Simulation summary

In experiments on bulk ZnO (hexagonal), the band gap is 3.3 eV (298 K, direct, approximate). PBE+D3 gives a (001) slab of rock-salt ZnO in Fm-3m, No. 225 (13.0 Å film) a calculated bandgap of 0.70 eV.
PBEsol predicts that a (111)-cut slab of Sc$_3$Al (about 10 Å thick) has a calculated bandgap of 0.00 eV.
Measurements on bulk Sb2Se1.5Te1.5 (alloy) find an optical gap of 0.09 eV (optical properties). WC gives a (010) slab of Sb$_4$Se$_3$Te$_3$ in C2/m, No. 12 (6.2 Å film) a calculated bandgap of 0.00 eV.
HSEsol gives a (11-20) slab of LuCuNI in P3m1, No. 156 (5.6 Å film) a calculated bandgap of 1.97 eV.
WC gives the (11-20) surface of ZnGePAs in R3m (4.0 Å film) a calculated bandgap of 1.13 eV.
WC gives ScAlO$_3$ in R3c, No. 161 a calculated bandgap of 4.65 eV.
PBEsol gives a (001) slab of CoNiAs$_2$ in Pnnm, No. 58 (5.4 Å film) a calculated bandgap of 0.00 eV.
r²SCAN predicts that a (010) slab of Ga$_4$PAs$_2$Sb in Cm, No. 8 (8.2 Å film) has a calculated bandgap of 1.28 eV.